First-principles data

Compound & Space group & Case & Theory & Remark & Result \\
\hline
single H substituting for one O in amorphous In–Zn oxide of composition In:Zn = 5:1 & - & 12 sites able to capture electrons sampled, EF − E_CBM = 0 & DD-PBE0 & a learned potential made the glass; not checked against measurements & fraction of sites with stable charge state +1 100 % \\
bare Co(0001) surface & - & Mo atom (bonded to 2 O and 2 Cl, and to Co of the surface) of intact adsorbed MoO2Cl2, coverage 1.19 × 10¹⁴ cm⁻² & r2SCAN on r2SCAN+rVV10 geometries & partly dissociated, with a bond stretched by over 18%; at best metastable, as a reacted form is lower & initial-state Bader charge of Mo (no core hole) 1.80 e; atoms-in-molecules (AIM) charge on Mo with the core vacancy present and its charge counted 1.39 e; Mo local magnetic moment (spin part, ground state) -0.53 Bohr magnetons; spin moment on the molybdenum atom in the core-hole final state -1.14 Bohr magnetons; gain in QTAIM electron population of the adsorbate due to the core hole (exaggerates the charge transfer) 1.20 \\
amorphous Si44N62H26 (a model of SiN:H at 20 at.% H concentration) & - & reaction Si-N + NH3 → Si-NH2 + H-N of one molecule with one Si-N bond, for the bond with the lowest-energy transition state found & rev-vdW-DF2 on r2SCAN+rVV10 geometries & barely checked against measurements; the glass is a bond-switching model; probably about 0.2 eV too low, to judge by coupled cluster on molecules & reaction barrier measured from the molecule's most stable state beside the bond 0.74 eV \\
NH2 adsorbed on Ge(100)-(2×1), with one H on each dimer atom & - & coverage 0.78 per nm², intact & r2SCAN+rVV10 & at best metastable, as a reacted form is lower in r2SCAN+rVV10; a bond of the surface opens & Bader charge on the adsorbate (net, positive for electron loss) -0.52 e; adsorption-induced change in vacuum level, ΔE_vac -0.18 eV; magnitude of the net Hirshfeld spin moment on the adsorbate 0.01 Bohr magnetons \\
gaseous AlHBr & - & name: bromohydridoaluminium & PBE0-D3(BJ)//ωB97X-D3(BJ) & - & adiabatic ionization potential 7.42 eV \\
AlCl2I* → AlClI* + Cl* on Al/Sc-terminated Al3Sc(111) & - & - & rev-vdW-DF2 & this method puts whole depositions too far uphill & energy of reaction with all species adsorbed separately 0.02 eV \\
interstitial H near the interface of amorphous HfO2 on amorphous In3GaZn2O8 & - & 3.0 Å into the amorphous In3GaZn2O8 from interface 1, bonded to 1 O at charge +1, bonded to 1 Hf + 1 Zn at charge -1, Fermi level at the VBM of amorphous In3GaZn2O8, against H2 molecules & DFT-r2SCAN & one site in one model; not checked against measurements & defect formation energy in charge state +1 -1.97 eV; defect formation energy in charge state 0 2.21 eV \\
gas-phase reaction Ir(MeCp)(CO)2 → Ir(MeCp)(CO) + CO & - & - & r2SCAN-D4//PBE0-D3(BJ) & not checked against measurements; a ground state's spin is unsure & bond dissociation enthalpy at 298 K 297.2 kJ/mol \\
N_O defect in a-Ga-Zn-O (Ga/Zn = 1/5) & - & mean value over the sites & DFT-HSE06 & a learned potential made the glass; not checked against measurements, and a related check on crystals missed; the RPA puts such levels lower in energy & (-1/+1) thermodynamic transition level below the conduction band edge 1.10 eV \\
reaction Ni(PF3)2(g) + e⁻ → Ni(PF3)⁻(g) + PF3(g) & - & - & ωB97M-V//ωB97X-D3(BJ) & not checked against measurements & thermochemical reaction threshold ΔE(0 K) 0.87 eV \\
zircon-type HfSiO4 & - & oxygen divacancy (VO–VO), charge -3, spin 1/2, about C1 symmetry, nucleus: O with 1 Si at 1.71 Å and 2 Hf at 2.08 to 2.17 Å, 3.76 Å from the atom with the most spin & DFT-HSE06 & the sign means little, as η is near 1 & oxygen-17 quadrupole coupling constant (QCC) 2.58 MHz; asymmetry parameter of the electric-field-gradient (EFG) tensor 0.98 \\
Pca2_1 Hf0.5Zr0.5O2(001) ferroelectric capacitor with Si-terminated CoSi2(001) electrodes under short-circuit boundary conditions & - & 16 cation layers thick, ordered alloy, fluorite-type CoSi2 strained to match the film, abrupt interfaces, single domain, polarization referenced to cubic fluorite & r2SCAN+rVV10 & not checked against measurements; the electrode is strained by up to 5.1% & electric field across the film thickness (negative when opposing the polarisation) -0.1 MV/cm \\
bare Ru(0001) & - & C atom (in C8H10ORu; bonded to 2 H, C and Ru) of reacted RuCpEt(CO)2 (split into C8H10ORu (on Ru) and CO (on Ru)), coverage 0.99 per nm² & PBEsol ΔSCF on r2SCAN+rVV10 geometries & its lab check passed, but had no case like this; other products may be lower & C 1s BE (vs. EF, one-point calibration to experiment) 283.46 eV \\
clean (100) surface of TiN & - & reaction [C6H5S]* + Ru(tmm)(CO)3 → [C6H5S]Ru(tmm)(CO)2* + CO (Ru(tmm)(CO)3 = tricarbonyl(trimethylenemethane)ruthenium) at a full inhibitor layer of benzenethiol (bound by PhSH → C6H5S* + ½ H2; 2.8 per nm²), less one molecule per cell,, cell footprint 1.78 nm², gas pressure set to 10 Pa & transition-state theory on rev-vdW-DF2//r2SCAN+rVV10 & not checked against measurements; an unconfirmed saddle; its electronic state is in doubt; with estimated vibrations & log10(net TOF / s⁻¹) at 150 °C, without competing reactions -11.4; log10(net TOF / s⁻¹) at 250 °C, without competing reactions -9.7; log10(net TOF / s⁻¹) at 350 °C, without competing reactions -8.5 \\
alpha-quartz SiO2 & P3_221, no. 154 & Si-site Hg (HgSi), charge -2, atom: Si with 4 O at 1.56 to 1.65 Å, 3.4 Å from the defect & r2SCAN ΔSCF & such values missed their lab check; the frozen core may make Si's shifts 10 to 20% too large & Si 2p core-level shift (CLS) referenced to the ideal bulk crystal -2.81 eV; initial-state term of ΔEB(Si 2p) (defective minus perfect crystal) -2.65 eV; ΔEB(Si 2p) due to final-state effects (vs. the pristine host) -0.16 eV \\
the gas-phase dissociative ionization e⁻ + Cr(PF3)2 → Cr(PF3) + PF3⁺ + 2 e⁻ & - & - & B2GP-PLYP-D3(BJ)//ωB97X-D3(BJ) & not checked against measurements; spin-contaminated & thermochemical reaction threshold ΔE(0 K) 11.49 eV \\
Sr2Rh5B4 & Fmmm, no. 69 & r2SCAN-optimized geometry with lattice parameters a < b < c & r2SCAN + Boltzmann transport with a constant relaxation time & this method missed its lab check on Hall coefficients for a constant mean free path & ordinary RH (B ∥ a, B → 0, 295 K) 3.71 ×10⁻¹⁰ m³/C; low-field Hall coefficient R0 for H ∥ b at T = 295 K 7.19 ×10⁻¹⁰ m³/C; weak-field ordinary Hall constant at 295 K for a c-axis field (positive if hole-like) 7.30 ×10⁻¹⁰ m³/C; orientation-averaged normal Hall coefficient at 295 K (low field, negative for n-type conduction) 6.07 ×10⁻¹⁰ m³/C \\
Al(CH3CH(CH2)CH3)Cl(ads) on IrAl(110) (Al/Ir-terminated) & - & - & RPBE//rev-vdW-DF2 & the same calculation in rev-vdW-DF2 missed its lab check & formation energy relative to Al(s), CH4(g), HCl(g) and H2(g) 0.88 eV \\
In2O3 (amorphous) & - & O atom (bonded to 3 In; 2.95 Å from the defect) at an O vacancy (charge 0; the missing O was bonded to 3 In; nearest metals In at 1.5 Å, In at 2.0 Å, In at 2.3 Å, In at 3.4 Å and In at 3.6 Å) & LAK on r2SCAN geometries & such values missed their lab check; a learned potential made the glass; it may ionize in a larger cell & C_Q(¹⁷O) 4.70 MHz \\
fourth intermediate in the aqueous cleavage of the Si-N bond of Si(OSiH3)(NH2)2-NHSiH3 (a cluster model of silicon oxynitride) by H3PO4 & - & 3 further explicit waters, etchant at 1 mol/L, associative path; at this point: adduct & B3LYP-D4/C-PCM & - & Si–N_LG distance (LG: leaving group) 1.923 angstrom \\
Si(111), with one H on each top Si atom & - & etch step (*Si)SiH(OH)2 + H2O(g) → *SiH + SiH(OH)3(g) (H2O breaking the last Si-Si back bond), 1.15 nm² cell & transition-state theory on ωB97M-V//r2SCAN+rVV10 & r2SCAN+rVV10 missed its lab check on barriers & log10 of the rate in s⁻¹ at which a free site reacts over the barrier with the gas at 1 Torr, 25 °C -14.6; log10 of the rate in s⁻¹ at which a free site reacts over the barrier with the gas at 1 Torr, 250 °C -7.5; log10 of the rate in s⁻¹ at which a free site reacts over the barrier with the gas at 1 Torr, 600 °C -3.6; log10 of the kinetic constant in s⁻¹ for the adsorbed molecule passing over the barrier at 25 °C -9.8; log10 of the kinetic constant in s⁻¹ for the adsorbed molecule passing over the barrier at 250 °C -0.4; log10 of the kinetic constant in s⁻¹ for the adsorbed molecule passing over the barrier at 600 °C 4.6 \\
Mo in place of one Cu atom in the top plane of the Cu(100) surface & - & - & BEEF-vdW on rescaled rev-vdW-DF2 geometries & the same calculation in rev-vdW-DF2 missed its lab check on pure metals; magnetic, but relaxed without spin & substitutional energy of Mo at the Cu site (μ_Mo and μ_Cu from the pure solids) 2.68 eV; segregation energy ΔE_seg referenced to a like site 5.4 Å beneath the surface (negative values favour this site) 0.94 eV \\
amorphous In2O3 with one added Mo atom & - & in charge state +6, EF = (E_VBM + E_CBM)/2, averaged over the most favourable site per cell & HSE06 on r2SCAN geometries & not checked against measurements; a learned potential made the glass & solution energy relative to a free Mo atom -13.35 eV \\
gaseous MoCl3(PMe3) & - & name: trichloro(trimethylphosphine)molybdenum & ωB97X-D3(BJ) & a ground state's spin is unsure & Hirshfeld spin population on the PMe3 ligand 0.11 \\
RuAl & Pm-3m & free-standing 0.81 nm diameter [111] nanowire, 20 atoms per repeat, as Al10Ru10, 300 K, current along the wire & PBEsol on rescaled r2SCAN geometries & not checked against measurements; functionals differ widely on its moments & G_ball 3.08 G₀; ballistic conductance per unit area 0.467 ×10¹⁵ S/m²; ballistic G/A as a fraction of the bulk value 0.335; fraction of bulk conductivity at the same constant scattering time 0.106 \\
the gas-phase dissociation NbOCl → NbO + Cl & - & - & CCSD(T)//ωB97X-D3(BJ) & not checked against measurements; some of this molecule's thresholds have a large triples correction & 0 K bond dissociation energy 4.44 eV \\
gas-phase dissociative electron attachment e⁻ + SiMe2(OSiMe3)2 → (CH3)3SiOSi(CH3)2OSi(CH2)(CH3)2⁻ + H & - & parent molecule: octamethyltrisiloxane & ωB97M-V//ωB97X-D3(BJ) & not checked against measurements & thermochemical reaction threshold ΔE(0 K) 2.91 eV \\
near-interface Si dangling bond backed by three C, SiO2 on the polar faces of 4H-SiC, model 3 & - & 0.6 Å into the 4H-SiC from interface 1, the Si face, (0001), of 4H-SiC against SiO2, total charge 0, reaction: Si• + H2 → Si-H + H & LC-ωPBE & one path at one site in one model; the released atom ends up bonded, not free; the reactants have a lower arrangement; the same calculation in HSE06 missed its lab check & energy of the reaction-path starting point relative to the neutral dangling bond and H2 at infinite separation 0.26 eV \\
normal Zn-O bond near the interface of a-HfO2 on a-InGa3Zn2O8 & - & 0.2 Å into the amorphous InGa3Zn2O8 from interface 2, total charge 0, reaction: Zn-O + H2 → Zn-H + H-O & r2SCAN+rVV10 & one path at one site in one model; not checked against measurements & forward reaction barrier 0.11 eV; reverse activation energy 0.73 eV; energy of reaction (final minus initial state) -0.62 eV \\
electron-impact ion-pair formation from gas-phase RuFCl giving RuCl⁺ and F⁻ & - & - & r2SCAN-D4//ωB97X-D3(BJ) & not checked against measurements & thermochemical reaction threshold ΔE(0 K) 9.89 eV \\
gas-phase reaction [BMe2(NEtMe)]2 → 2 BMe2(NEtMe) & - & - & ωB97M-V//PBE0-D3(BJ) & not checked against measurements & ΔH_298K of dissociation 40.0 kJ/mol; Gibbs free energy of reaction at 298 K and 1 bar -43 kJ/mol; Gibbs free energy of reaction at 500 K and 1 bar -96 kJ/mol; Gibbs free energy of reaction at 700 K and 1 bar -146 kJ/mol \\
hydroxylated monoclinic ZrO2(-111) surface (4.5 bridging OH/nm²) & - & surface Zr atom (bonded to 7 O, and to O of the adsorbate; 1.9 Å below the adsorbate-free surface's top heavy atom) beside reacted H2O2 (split into HO2 (on Zr) and H (on O)), coverage 0.75 × 10¹⁴ cm⁻² & r2SCAN ΔSCF on r2SCAN+rVV10 geometries & its lab check passed, but had no case like this; other products may be lower; less sure for a transition metal in a compound & Zr 3d5/2 CLS relative to the substrate component 0.23 eV; Zr 3d5/2 BE shift from the substrate line (initial-state part only) 0.16 eV; Zr 3d5/2 XPS shift due to final-state effects, measured from the substrate's own peak 0.07 eV \\